Calculated properties

GGA-PBEsol predicts that MoCo₃ in I4/mmm, tetragonal has a magnetization M of 0.4 Bohr magnetons per atom.